| Crystal | Symmetry | Case | Method | Calculated band gap [eV] | experiment |
|---|---|---|---|---|---|
| MgTe | R3m | - | r²SCAN-L | 3.02 | MgTe (phase not stated): band gap 3.49 eV |
| F2Se2Sr2Zn | P-4m2 | - | HSE | 3.10 | - |
| BLu2 | R-3m | on the lattice of Gd2B | HSE | 0.00 | - |
| BrCl2Ga | C2/m | at 1.5 GPa | sX-LDA | 4.56 | - |